Simulation summary

geminal-silanol-terminated α-quartz SiO$_{2}$(0001) (9.7 OH nm⁻²), etch step (*O)2SiF2 + ClF3(g) → (*O)SiF3 + *OClF2 (ClF3 breaking the Si-O back bond), 1.44 nm² cell by transition-state theory on r2SCAN+rVV10 (remark: this method missed its lab check on barriers; a lower path may exist) → log10 of the reaction rate per free site in s⁻¹ from the gas phase at 1 Torr and 25 °C -13.9, log10 of the reaction rate per free site in s⁻¹ from the gas phase at 1 Torr and 250 °C -7.9, log10 of the reaction rate per free site in s⁻¹ from the gas phase at 1 Torr and 600 °C -4.4, log base 10 of the per-second reaction rate constant of the adsorbed species at 25 °C -12.7, log base 10 of the per-second reaction rate constant of the adsorbed species at 250 °C -2.4, log base 10 of the per-second reaction rate constant of the adsorbed species at 600 °C 3.0
clean AlAs(110), reaction H2Se(g) → SeH* + H* (dissociative adsorption; SeH goes to the Al atom and H to the As atom) at two bonded surface atoms (bare Al and bare As), 1.36 nm² cell by transition-state theory on RPBE//r2SCAN+rVV10 (remark: r2SCAN+rVV10 missed its lab check on barriers) → log10 of the reaction rate per free site (s⁻¹) from the gas phase at 1 Torr and 400 °C 0.6, log10 of the reaction rate per free site (s⁻¹) from the gas phase at 1 Torr and 550 °C 1.0, log10 of the reaction rate per free site (s⁻¹) from the gas phase at 1 Torr and 700 °C 1.3, base-10 log of the elementary-step rate constant, in s⁻¹, from the adsorbed initial state at 400 °C 8.4, base-10 log of the elementary-step rate constant, in s⁻¹, from the adsorbed initial state at 550 °C 9.3, base-10 log of the elementary-step rate constant, in s⁻¹, from the adsorbed initial state at 700 °C 9.9
β-ZrF4(100), ligand transfer F* + Ga(CH3)3 → CH3* + GaF(CH3)2, which hands CH3 to a top Zr atom (originally bonded to 6 F), 1.54 nm² cell by transition-state theory on rev-vdW-DF2//r2SCAN+rVV10 (remark: r2SCAN+rVV10 missed its lab check on barriers; a higher saddle may lie on the way; a lower path may exist; the products lie above the transition state) → log10 of the reaction rate per free site (s⁻¹) from the gas at 1 Torr and 150 °C 3.3, log10 of the reaction rate per free site (s⁻¹) from the gas at 1 Torr and 250 °C 2.4, log10 of the reaction rate per free site (s⁻¹) from the gas at 1 Torr and 350 °C 1.8, log10 of the kinetic constant in s⁻¹ for the adsorbed molecule passing over the barrier at 150 °C 10.3, log10 of the kinetic constant in s⁻¹ for the adsorbed molecule passing over the barrier at 250 °C 10.7, log10 of the kinetic constant in s⁻¹ for the adsorbed molecule passing over the barrier at 350 °C 10.9
clean Si(100) p(2×2) with buckled dimers, reaction SiH2Cl2 → SiH2Cl* + Cl* (dissociative adsorption), 1.18 nm² cell by transition-state theory on rev-vdW-DF2//r2SCAN+rVV10 (remark: r2SCAN+rVV10 missed its lab check on barriers; a barrierless path may exist) → log10 of the reaction rate per free site (s⁻¹) from the gas phase at 1 Torr and 200 °C 4.2, log10 of the reaction rate per free site (s⁻¹) from the gas phase at 1 Torr and 300 °C 3.6, log10 of the reaction rate per free site (s⁻¹) from the gas phase at 1 Torr and 400 °C 3.2, base-10 log of the elementary-step rate constant, in s⁻¹, from the adsorbed initial state at 100 °C 10.8, base-10 log of the elementary-step rate constant, in s⁻¹, from the adsorbed initial state at 200 °C 11.0, base-10 log of the elementary-step rate constant, in s⁻¹, from the adsorbed initial state at 300 °C 11.1
adsorbate-free GaP(001)-2×4 with mixed dimers, reaction H2S(g) → SH* + H* (dissociative adsorption; SH goes to the Ga atom and H to the P atom) at the two atoms of one dimer (bare Ga and bare P), 2.36 nm² cell by transition-state theory on HSE06-D3(BJ)//r2SCAN+rVV10 (remark: r2SCAN+rVV10 missed its lab check on barriers) → log10 of the reaction rate per free site (s⁻¹) from the gas phase at 1 Torr and 400 °C 4.6, log10 of the reaction rate per free site (s⁻¹) from the gas phase at 1 Torr and 550 °C 4.3, log10 of the reaction rate per free site (s⁻¹) from the gas phase at 1 Torr and 700 °C 4.1, base-10 log of the elementary-step rate constant, in s⁻¹, from the adsorbed initial state at 400 °C 10.3, base-10 log of the elementary-step rate constant, in s⁻¹, from the adsorbed initial state at 550 °C 10.6, base-10 log of the elementary-step rate constant, in s⁻¹, from the adsorbed initial state at 700 °C 10.9
F/NH-terminated β-Si$_{3}$N$_{4}$(0001) (6.0 F/nm², 6.0 NH/nm²), etch step (*N)2(*NH)SiF + H2O(g) → (*N)(*NH)SiF(OH) + *NH (H2O breaking the Si-N back bond (to *N)), 1.50 nm² cell by transition-state theory on RPBE//r2SCAN+rVV10 (remark: r2SCAN+rVV10 missed its lab check on barriers) → log10 of the reaction rate per free site in s⁻¹ from the gas phase at 1 Torr and 25 °C -29.8, log10 of the reaction rate per free site in s⁻¹ from the gas phase at 1 Torr and 250 °C -16.4, log10 of the reaction rate per free site in s⁻¹ from the gas phase at 1 Torr and 600 °C -9.2
α-AlF$_{3}$(01-12) with one extra AlF$_{3}$ formula unit, ligand transfer F* + SOCl2 → Cl* + SOFCl, which hands Cl to the added Al atom (originally bonded to 5 F), 1.92 nm² cell by transition-state theory on rev-vdW-DF2//r2SCAN+rVV10 (remark: r2SCAN+rVV10 missed its lab check on barriers; a lower path may exist; the barrier may be largely the molecule's release from another site) → log10 of the reaction rate per free site (s⁻¹) from the gas at 1 Torr and 250 °C -12.1, log10 of the reaction rate per free site (s⁻¹) from the gas at 1 Torr and 350 °C -10.0, log10 of the kinetic constant in s⁻¹ for the adsorbed molecule passing over the barrier at 150 °C -16.5, log10 of the kinetic constant in s⁻¹ for the adsorbed molecule passing over the barrier at 250 °C -10.8, log10 of the kinetic constant in s⁻¹ for the adsorbed molecule passing over the barrier at 350 °C -6.9
S-deficient monolayer MoS$_{2}$ lacking one in 16 of the top-layer S atoms, etch step CH3F(g) → CH3 (near the surface, with no covalent bond to it) + F (on 2 Mo) (CH3F breaking its C-F bond), 1.40 nm² cell by transition-state theory on RPBE//r2SCAN+rVV10 (remark: not checked against measurements; its electronic state is in doubt) → log10 of the reaction rate per free site in s⁻¹ from the gas phase at 1 Torr and 25 °C -22.8, log10 of the reaction rate per free site in s⁻¹ from the gas phase at 1 Torr and 250 °C -11.6, log10 of the reaction rate per free site in s⁻¹ from the gas phase at 1 Torr and 600 °C -5.4